La2Zn3Sn3 (Pmmm) by HSE06 => calculated VBM–CBM gap 0.00 eV
Sr2MgFeO6 (Fm-3m) by r²SCAN+U => ε″ (interband, 3 eV) 5.9, ε″ (interband, 5 eV) 3.2
Fe5Ge3O12 (Fdd2) by r²SCAN+U => D_calc 5.11 g/cm³
Na3LiU2Te6 (C2/m) by HSE06 => calculated smallest valence-to-conduction band separation at the same k-point 1.56 eV
CaTe (calcium monotelluride) (P63/mmc) by r²SCAN+rVV10 => principal component of the electric field gradient at the calcium site -0.60 ×10²¹ V/m², EFG asymmetry (Ca) 0.00, magnitude of the Ca quadrupole coupling constant 0.592 MHz, highest Ca NQR frequency 0.127 MHz, principal component of the electric field gradient at the tellurium site 3.01 ×10²¹ V/m², EFG asymmetry (Te) 0.00
Pd4AuBi (C2/m) by r2SCAN => ε″ (interband, 0.5 eV) 59, ε″ (interband, 0.75 eV) 52, ε″ (interband, 1 eV) 42, ε″ (interband, 1.25 eV) 32, ε″ (interband, 1.5 eV) 28, ε″ (interband, 2 eV) 20
Y6Ag2In (Immm) by r2SCAN => V/N 28.3 Å3/atom
Pd2PtTe6 (C2/m) by r²SCAN+rVV10 => DOS at the Fermi level 0.37 per eV per atom
Sr2CaBiO6 (R-3) by r2SCAN => electronic density of states N(EF) with SO coupling 0.64 per eV per atom
TiRuIr2 (P4/mmm) by r2SCAN => E_form -0.61 eV atom⁻¹
Ac6CmO12 (R-3) by HSE06 => calculated VBM–CBM gap 1.60 eV
RhPt6Ga (Fmmm) by r2SCAN => shear modulus 64.4 GPa, Young modulus 178 GPa, Poisson ratio 0.38, D_calc 18.6 g/cm³, modulus of hydrostatic compression 252 GPa, universal anisotropic index 0.81
Hf4Ga2CN (P-3m1) by r2SCAN => shear modulus 107 GPa, Young modulus 262 GPa, Poisson ratio 0.22, D_calc 11.6 g/cm³, modulus of hydrostatic compression 159 GPa, universal anisotropic index 0.13
Zr4InGaC2 (P-6m2) by r2SCAN => E_form -0.83 eV atom⁻¹
LaBi3V4O16 (C222) by HSE06 => calculated VBM–CBM gap 4.00 eV
Cs2KYbF6 (Fm-3m) by r²SCAN shifted to the HSE06 gap => direct optical absorption onset E_onset at 10 μm⁻¹ 10.33 eV, absorption coefficient at 589 nm from direct transitions 0.00 per μm, photovoltaic efficiency limit of a 0.5 μm film from direct optical transitions 0.0 %
Ca2Mg3Pd2 (C2/m) by r2SCAN => stiffness coefficient c46 0.9 GPa
Fr2AmF8 (I4/mmm) by r2SCAN => Am-projected spin moment magnitude from a calculation with spin-orbit coupling 2.99 μB, total ms (with SOC) 2.88 μB per formula unit
CsMgPuSe3 (Cmcm) by r²SCAN+rVV10 => average volume of cesium atoms by Bader partitioning 39.3 Å³, average volume of magnesium atoms by Bader partitioning 6.5 Å³, average volume of plutonium atoms by Bader partitioning 21.7 Å³, average volume of selenium atoms by Bader partitioning 41.7 Å³
Gd2UO6 (Immm), 155Gd Mössbauer spectrum by r2SCAN => gadolinium isomer shift δIS (rel. to source in SmPd3 matrix) 0.57 mm/s, Gd Mössbauer quadrupole coupling constant e²qQ 1.17 mm/s, principal component of the electric field gradient at the gadolinium site 2.67 ×10²¹ V/m², EFG asymmetry (Gd) 0.41
CaWF6 (R-3) by HSE06 => maximum absolute local magnetic moment on W (atomic-sphere integration) 0.96 μB
Y2ScAl3 (P4/mmm) by r2SCAN => E_form -0.45 eV atom⁻¹
Ni5AuSe8 (F-43m), 197Au Mössbauer spectrum by r2SCAN => quadrupole splitting ΔEQ of Au 0.00 mm/s
CsUTe2F (P21/m) by r²SCAN+rVV10 => total magnetic moment per atom 0.40 μB/atom